* Sc,Ta co-doped antipolar orthorhombic Pbca ZrO2 with 3.12% Sc and 3.12% Ta on the cation sites, relaxed lattice parameters and positions (zero stress), one Zr30ScTaO64 SQS, no configurational averaging: r2SCAN+rVV10 (remark: not checked against measurements) total energy relative to the ferroelectric orthorhombic phase (Pca21) -14.0 meV per formula unit
* tetragonal HfO2 in P42/nmc with La at 12.5% and Ge at 6.25% of the cation sites and O vacancies at 3.12% of the O sites for charge neutrality, relaxed lattice parameters and positions (zero stress), one Hf26La4Ge2O62 SQS, no configurational averaging: r2SCAN (remark: the same calculation in r2SCAN+rVV10 missed its lab check; the polar phase is strongly distorted; the tetragonal cell is distorted, and is tetragonal only on average) total energy relative to the ferroelectric orthorhombic phase (Pca21) -38.5 meV per formula unit
* indium-doped tetragonal ZrO2 (space group P42/nmc) with In on 12.5% of its cation sites and compensating vacancies on 3.12% of its O sites, relaxed lattice parameters and positions (zero stress), one Zr28In4O62 SQS, no configurational averaging: HSE06 on r2SCAN+rVV10 geometries (remark: the same calculation in r2SCAN+rVV10 missed its lab check) total energy relative to the ferroelectric orthorhombic phase (Pca21) -1.6 meV per formula unit
* strontium-doped tetragonal ZrO2 (space group P42/nmc) with Sr on 3.12% of its cation sites and compensating vacancies on 1.56% of its O sites, relaxed lattice parameters and positions (zero stress), one Zr31SrO63 SQS, no configurational averaging: r2SCAN+rVV10 (remark: this method missed its lab check) total energy relative to the ferroelectric orthorhombic phase (Pca21) 18.5 meV per formula unit
* monoclinic (P21/c) HfO2 with Al on 12.5% of the cation sites, Ge on 6.25% of the cation sites and compensating vacancies on 3.12% of the O sites, stress-free, one quasi-random Hf26Al4Ge2O62 cell: r2SCAN+rVV10 (remark: not checked against measurements; the polar phase is strongly distorted) total energy relative to the ferroelectric orthorhombic phase (Pca21) -66.3 meV per formula unit
* Sc,Ta co-doped antipolar orthorhombic Pbca Hf0.5Zr0.5O2 with 12.5% Sc and 12.5% Ta on the cation sites, relaxed lattice parameters and positions (zero stress), one Hf12Zr12Sc4Ta4O64 SQS, no configurational averaging: r2SCAN+rVV10 (remark: not checked against measurements) total energy relative to the ferroelectric orthorhombic phase (Pca21) -17.0 meV per formula unit
* monoclinic (P21/c) Hf0.5Zr0.5O2 with Ta on 6.25% of cation sites and N on 3.12% of anion sites, relaxed lattice parameters and positions (zero stress), one Hf15Zr15Ta2O62N2 SQS, no configurational averaging: PBEsol (remark: not checked against measurements) total energy relative to the ferroelectric orthorhombic phase (Pca21) -62.9 meV per formula unit
* scandium and tantalum co-doped tetragonal-phase HfO2 (P42/nmc), at 6.25% and 6.25% of cation sites, respectively, relaxed lattice parameters and positions (zero stress), one Hf28Sc2Ta2O64 SQS, no configurational averaging: HSE06 on r2SCAN+rVV10 geometries (remark: the same calculation in r2SCAN+rVV10 missed its lab check) total energy relative to the ferroelectric orthorhombic phase (Pca21) 71.3 meV per formula unit